Simulation summary

When ZrF (R-3m) is calculated with PBE+D3(BJ), the out-of-plane (c-axis) ρλ product is 144.9 10⁻¹⁶ Ω m².
We ran DFT (PBE) on SiPdGe (P4/nmm) and found that its out-of-plane (c-axis) ρλ product is 7.637 10⁻¹⁶ Ω m².
When V2ZrSi2 (I4/mmm) (at the lattice parameters of Co2ZrSi2) is calculated with DFT (PBEsol), the out-of-plane (c-axis) ρλ product is 23.43 10⁻¹⁶ Ω m².
When TaSe2 (P6_3/mmc) is calculated with PBE+D3(BJ), the out-of-plane (c-axis) ρλ product is 88.46 10⁻¹⁶ Ω m².
When V2N (P4_2/mnm) (at the lattice parameters of Ti2N) is calculated with DFT (PBE), the out-of-plane (c-axis) ρλ product is 9.790 10⁻¹⁶ Ω m².
We ran DFT (PBEsol) on Hf2NbCN2 (I4mm) (on the lattice of Hf2ZrCN2) and found that its out-of-plane (c-axis) ρλ product is 23.74 10⁻¹⁶ Ω m².
We ran DFT (PBE) on IrS2 (P42/mnm) and found that its out-of-plane (c-axis) ρλ product is 9.915 10⁻¹⁶ Ω m².
We ran DFT (PBEsol) on Nb2WCN2 (P3m1) and found that its out-of-plane (c-axis) ρλ product is 91.76 10⁻¹⁶ Ω m².
When Nb2TiN3 (I4/mmm) (at the lattice parameters of Hf2TiN3) is calculated with DFT (PBEsol), the out-of-plane (c-axis) ρλ product is 7.196 10⁻¹⁶ Ω m².
When NiAl2 (P-3m1) is calculated with DFT (PBEsol), the out-of-plane (c-axis) ρλ product is 8.874 10⁻¹⁶ Ω m².
When δ-Ni2Al3 (P-3m1) is calculated with DFT (PBE), the out-of-plane (c-axis) ρλ product is 18.16 10⁻¹⁶ Ω m².
When hexagonal close-packed Cd is calculated with DFT (LDA), the out-of-plane (c-axis) ρλ product is 9.213 10⁻¹⁶ Ω m².
When PtCu2Al2 (R3m) is calculated with DFT (PBEsol), the out-of-plane (c-axis) ρλ product is 15.63 10⁻¹⁶ Ω m².
We ran DFT (PBE) on Pt2Al3 (P-3m1) (at 8 GPa) and found that its out-of-plane (c-axis) ρλ product is 27.23 10⁻¹⁶ Ω m².
We ran DFT (PBEsol) on Ni3PdInBi (P3m1) and found that its out-of-plane (c-axis) ρλ product is 16.53 10⁻¹⁶ Ω m².
We ran DFT (PBE) on CuNiAl3 (P3m1) and found that its out-of-plane (c-axis) ρλ product is 18.36 10⁻¹⁶ Ω m².